Computed values

Q: What does LDA give for SnIn6Te10 (space group R-3m) (remark: doubtful: it includes the strain energy of another functional's geometry)?
A: The formation enthalpy is -0.3 eV atom⁻¹.

Task: estimate the MS-PBEl result for Cd₅Hg₂Se₇ (space group R3m) (remark: doubtful: it includes the strain energy of another functional's geometry).
Answer: formation enthalpy -0.5 eV atom⁻¹

Q: What does TPSS give for LaSeTeTl (space group R3m)?
A: The formation enthalpy is -1.3 eV atom⁻¹.

Task: estimate the r2SCAN result for Cd₂S₃Se₂Zn₃ (space group R3̄m).
Answer: formation enthalpy -0.6 eV atom⁻¹

Q: What does MACE-MPA-0 (machine-learned potential) give for Ba2RuZnO6 (space group Fm-3m) (remark: not the ground state)?
A: The formation enthalpy is -2.0 eV atom⁻¹.

Q: What does PBEsol give for IrO₆RhSr (space group P3̄1m) (remark: doubtful)?
A: The formation enthalpy is -1.3 eV atom⁻¹.

Task: estimate the BEEF-vdW result for ScSiY (space group I4/mmm).
Answer: formation enthalpy -0.7 eV atom⁻¹

Task: estimate the r2SCAN result for Re3FePdNi3 (space group P4mm) (remark: doubtful: it includes the strain energy of another functional's geometry).
Answer: formation enthalpy 0.1 eV atom⁻¹